{"formula": "Mg3Zn2", "sg": "#12", "case": "Cd_Zn center, 1 in 12", "xc": "DFT-r2SCAN", "electronic density of states near the Fermi level (within about 0.4 eV) [states/eV per atom]": 0.280}
{"formula": "Ba6Pt2PdAu", "sg": "#146", "case": "Mn_Pt center (site 1 of 2), 1 in 6", "xc": "WC", "electronic density of states near the Fermi level (within about 0.4 eV) [states/eV per atom]": 0.669, "spin polarization near EF [%]": -15.35, "net spin magnetization integrated over the cell [μ_B]": 4.462, "maximum site-projected spin moment [μ_B]": 4.424}
{"formula": "Ce5Fe2B6", "sg": "#166", "case": "neutral V_Ce center (14-fold site), 52-atom cell", "xc": "DFT-HSE06", "remark": "doubtful: this method may have relaxed the cell to another structure than the given one", "electronic density of states near the Fermi level (within about 0.4 eV) [states/eV per atom]": 0.473}
{"formula": "CuInGa4O8", "sg": "#216", "case": "neutral V_O center (next to 3 Ga and 1 In), 28-atom cell", "xc": "DFT-r2SCAN", "electronic density of states near the Fermi level (within about 0.4 eV) [states/eV per atom]": 0.361, "net spin magnetization integrated over the cell [μ_B]": 0.000, "maximum site-projected spin moment [μ_B]": 0.000}
{"formula": "Hf3Ge2", "sg": "P4/mbm", "xc": "BLYP", "electronic density of states near the Fermi level (within about 0.4 eV) [states/eV per atom]": 0.683}
{"formula": "NbMnFeAl", "sg": "#216", "case": "neutral Al_Nb center, 32-atom cell", "xc": "optB86b-vdW", "electronic density of states near the Fermi level (within about 0.4 eV) [states/eV per atom]": 0.945, "spin polarization near EF [%]": -54.63, "net spin magnetization integrated over the cell [μ_B]": 9.88, "maximum site-projected spin moment [μ_B]": 1.476}
{"formula": "ScPt12Sn3", "sg": "#123", "xc": "DFT-r2SCAN", "electronic density of states near the Fermi level (within about 0.4 eV) [states/eV per atom]": 0.419}
{"formula": "Mg2RuPt9", "sg": "#123", "case": "Ag_Pt center (site 3 of 4), 1 in 18", "xc": "r2SCAN+SOC", "electronic density of states near the Fermi level (within about 0.4 eV) [states/eV per atom]": 0.847}
{"formula": "Y2IrRh3Ge4", "sg": "C222", "case": "Si substituting for Ge (next to 1 Ge and 4 Rh), 1 in 12", "xc": "r2SCAN+rVV10", "electronic density of states near the Fermi level (within about 0.4 eV) [states/eV per atom]": 0.425}
{"formula": "Zr6BiSb", "sg": "#200", "case": "Cd_Bi center, 1 in 4", "xc": "r2SCAN+SOC", "electronic density of states near the Fermi level (within about 0.4 eV) [states/eV per atom]": 1.217}
{"formula": "Y2Cu2Ga", "sg": "C2/m", "xc": "DFT-HSE06", "remark": "doubtful: the average over energy may be far from the value at the Fermi level itself, and can even change the other way", "electronic density of states near the Fermi level (within about 0.4 eV) [states/eV per atom]": 0.602}
{"formula": "BaMg6Zn4", "sg": "P-6m2", "case": "In substituting for Zn (8-fold site), 1 in 12", "xc": "DFT-HSE06", "electronic density of states near the Fermi level (within about 0.4 eV) [states/eV per atom]": 0.340}
{"formula": "Ta4SiSe8", "sg": "#216", "xc": "DFT (LDA)", "electronic density of states near the Fermi level (within about 0.4 eV) [states/eV per atom]": 0.600}
{"formula": "UPt2Sn", "sg": "P63/mmc", "case": "In substituting for Sn, 1 in 8", "xc": "rVV10", "electronic density of states near the Fermi level (within about 0.4 eV) [states/eV per atom]": 1.315, "spin polarization near EF [%]": 44.86, "net spin magnetization integrated over the cell [μ_B]": 16.76, "maximum site-projected spin moment [μ_B]": 1.829}
{"formula": "IrCo14Pt", "sg": "#123", "case": "neutral Ir_Co center (site 3 of 5), 32-atom cell", "xc": "DFT-PBEsol", "electronic density of states near the Fermi level (within about 0.4 eV) [states/eV per atom]": 1.248, "spin polarization near EF [%]": -39.16, "net spin magnetization integrated over the cell [μ_B]": 45.04, "maximum site-projected spin moment [μ_B]": 1.752}
{"formula": "Sn5SiGe6", "sg": "#1", "case": "Ga_Sn center (next to 3 Ge and 1 Sn), 1 in 10", "xc": "DFT-r2SCAN", "electronic density of states near the Fermi level (within about 0.4 eV) [states/eV per atom]": 0.148}
{"formula": "BaSb3", "sg": "C2/m", "xc": "SOGGA", "electronic density of states near the Fermi level (within about 0.4 eV) [states/eV per atom]": 0.262}
{"formula": "BaAgGa3", "sg": "#107", "case": "neutral Ga_Ag center, 25-atom cell", "xc": "SCAN+rVV10", "electronic density of states near the Fermi level (within about 0.4 eV) [states/eV per atom]": 0.399}
{"formula": "GeSi4C2", "sg": "#8", "case": "neutral H_i center, 42-atom cell", "xc": "GFN1-xTB (tight binding)", "electronic density of states near the Fermi level (within about 0.4 eV) [states/eV per atom]": 0.141}
{"formula": "Ni2Ge", "sg": "P63/mmc", "case": "Ta substituting for Ge, 25% Ta", "xc": "DFT-r2SCAN", "electronic density of states near the Fermi level (within about 0.4 eV) [states/eV per atom]": 0.625}
{"formula": "molybdenum monoboride", "sg": "#15", "xc": "AM05", "electronic density of states near the Fermi level (within about 0.4 eV) [states/eV per atom]": 0.436}
{"formula": "Nb2Si", "sg": "I4/mcm", "xc": "DFT-PBEsol", "electronic density of states near the Fermi level (within about 0.4 eV) [states/eV per atom]": 0.710}
{"formula": "BaOsRhP2", "sg": "#119", "xc": "HSEsol", "electronic density of states near the Fermi level (within about 0.4 eV) [states/eV per atom]": 0.296}
{"formula": "Pd5Al3", "sg": "#55", "case": "Ga_Al center (8-fold site), 1 in 12", "xc": "r2SCAN+SOC", "electronic density of states near the Fermi level (within about 0.4 eV) [states/eV per atom]": 0.321}